When Ca13Zn2 (No. 2) is calculated with r2SCAN, the ρλ along the worst axis is 41.0 ×10⁻¹⁶ Ω m² and the spin polarisation of the current is 13 %.
When HfZr2NiIr2Ga3 (No. 38) is calculated with r2SCAN, the mean imaginary part of the interband dielectric function from 800 to 2500 nm is 28.
We ran r2SCAN on Hf4InSn (Cmmm) and found that its σ_abs/V for a small spherical nanoparticle in water at λ = 400–700 nm is 12 μm²/μm³ and its σ_abs/V for a small spherical nanoparticle in water at λ = 700–1350 nm is 3.8 μm²/μm³.
We ran r²SCAN shifted to the HSE06 gap on CsPmSiO4 (No. 11) (remark: 4f levels left out) and found that its direct optical absorption onset E_onset at 1 μm⁻¹ is 6.46 eV, its calculated onset–gap separation (E_onset − E_gap) is 0.22 eV, its direct optical absorption onset E_onset at 10 μm⁻¹ is 7.23 eV, its direct absorption coefficient at 589 nm is 0.00 per μm and its maximum theoretical PV efficiency for a 0.5-micrometer-thick absorber (direct absorption only) is 0.0 %.
We ran r²SCAN+U on Ba4Nb3VO12 (No. 229) and found that its ε2^inter(3 eV) is 0.14 and its ε2^inter(5 eV) is 4.5.
We ran r²SCAN+rVV10 on Cd3Zn2TeSe4 (No. 44) and found that its electron occupation of the 4d subshell per cadmium atom is 10, its mean energy of the filled cadmium 4d states measured from the valence band edge is -8.45 eV, its electron occupation of the 3d subshell per zinc atom is 10, its mean energy of the filled zinc 3d states measured from the valence band edge is -6.88 eV, its electron occupation of the 5s subshell per tellurium atom is 1.9 and its mean energy of the filled tellurium 5s states measured from the valence band edge is -10.90 eV.
We ran r²SCAN+rVV10 on Na4SnTe4 (No. 19) and found that its mean Bader basin volume V_Bader of Na is 10.8 Å3, its mean Bader basin volume V_Bader of Sn is 24.5 Å3 and its mean Bader basin volume V_Bader of Te is 54.1 Å3.
When Na3Np4O12 (No. 148) is calculated with r²SCAN+U, the energy above hull (E_hull) is 58 meV per atom and the density ρ is 7.11 g/cm^3.
When calcium selenate (CaSeO4) (No. 181) is calculated with r²SCAN shifted to the HSE06 gap, the ordinary index no at 589 nm (E ⊥ c) is 1.61 and the refractive index at 589 nm for light polarized along c is 1.68.
We ran r2SCAN on SrPdO(PO4) (No. 15) and found that its bare conduction-electron plasma energy Ep is 1.76 eV, its unscreened plasma energy (minimum over polarisation directions) is 0.30 eV, its lowest plasmon frequency is 1.38 eV, its transparency bandwidth above the plasmon resonance is 0.67 eV, its αs (opaque sample) is 78 % and its daylight transmittance of a 10 nm film is 70 %.
When CuAgAuGa (F-43m) is calculated with r2SCAN, the bare conduction-electron plasma energy Ep is 8.47 eV, the lowest plasmon frequency is 2.27 eV, the transparency bandwidth above the plasmon resonance is 0.00 eV, the Q_LSP (−ε′/ε″) at 633 nm is 4.6, the αs (opaque sample) is 22 % and the daylight transmittance of a 10 nm film is 60 %.
We ran r²SCAN+rVV10 on rubidium selenide (Rb2Se) (No. 62) and found that its ΔEf is -1.3 eV/atom.
When FrSrAs (P4/nmm) is calculated with r²SCAN+rVV10, the average partial charge on francium by Bader partitioning is 0.66 e, the average partial charge on strontium by Bader partitioning is 1.35 e and the average partial charge on arsenic by Bader partitioning is -2.01 e.
When VW2Mo2 (No. 166) is calculated with r2SCAN, the ΔEf is -0.1 eV/atom.
We ran r²SCAN+U+rVV10 on Co2MnO6 (P-1) and found that its ΔEf is -1.1 eV/atom.
We ran r²SCAN+rVV10 on TlLaCdBr6 (No. 163) and found that its electron occupation of the 6s subshell per thallium atom is 2.0, its mean energy of the filled thallium 6s states measured from the valence band edge is -3.21 eV, its electron occupation of the 6p subshell per thallium atom is 0.8, its electron occupation of the 5d subshell per lanthanum atom is 1.6, its electron occupation of the 4f subshell per lanthanum atom is 0.2 and its mean energy of the filled lanthanum 4f states measured from the valence band edge is -1.24 eV.
When Fe2GaSi (No. 123) is calculated with r2SCAN, the average partial charge on iron by Bader partitioning is -0.38 e, the average partial charge on gallium by Bader partitioning is 0.30 e and the average partial charge on silicon by Bader partitioning is 0.47 e.
When SmGdO2S (No. 156) is calculated with r²SCAN shifted to the HSE06 gap, the n∞ is 2.18, the clamped-ion dielectric permittivity ε(∞) is 4.77, the refractive index n (λ = 589 nm) is 2.24, the Δn (long-wavelength limit) is 0.004, the birefringence value (Δn) at λ = 589 nm is 0.003 and the Abbe number (νd) is 28.
When lithium rubidium sulfate (RbLiSO4) (No. 14) is calculated with r2SCAN, the effective mass of electrons along the crystallographic b axis is 0.57 mₑ, the electron mass parallel to the a-axis is 0.57 mₑ and the me* along c is 0.62 mₑ.
When Ce5Si4 (No. 92) is calculated with r2SCAN, the smallest silicon–silicon separation d_min is 2.44 angstrom and the distance between the nearest cerium and silicon atoms is 2.98 angstrom.
When Sr2Pd3CuZn4 (No. 115) is calculated with r2SCAN, the ρλ along the worst axis is 27.7 ×10⁻¹⁶ Ω m².
When NaBi2Cl7 (No. 2) is calculated with r²SCAN+rVV10, the energy above hull (E_hull) is 26 meV per atom, the cohesive energy per atom is 2.93 eV/atom, the density ρ is 4.15 g/cm^3 and the formation enthalpy with spin-orbit coupling is -1.301 eV/atom.
We ran r²SCAN+rVV10 on SiBrCl (No. 9) and found that its energy above hull (E_hull) is 77 meV per atom, its cohesive energy per atom is 3.45 eV/atom and its density ρ is 2.48 g/cm^3.
We ran r2SCAN on the 119Sn Mössbauer spectrum of Nb2Rh2SnGe (Pm) and found that its average isomer shift relative to CaSnO3 or SnO2 is 1.48 mm/s.